With PET-OMat-S (machine-learned potential), we obtain for Li2NiIn(110) surface (F-43m, no. 216) (film thickness 10.8 Å) a specific surface energy of 0.88 J m-2.
Calculations on Ga_Cd in CdZn3Te4 (R3m, no. 160) (1 in every 4 substituted) with r²SCAN yield an a of 4.383 Å, a c of 43.49 Å, a mean dopant-site bond length (CN = 4) of 2.756 Å and a lattice volume change on a per-atom basis of -0.108 %.
Calculations on strontium mononitride (C2/m, no. 12) with HSE yield a calculated VBM–CBM gap of 0.00 eV.
With optPBE-vdW, we obtain for TiPd2In(10-10) surface (P63/mmc, no. 194) (film thickness 7.6 Å) a work function of 4.65 eV.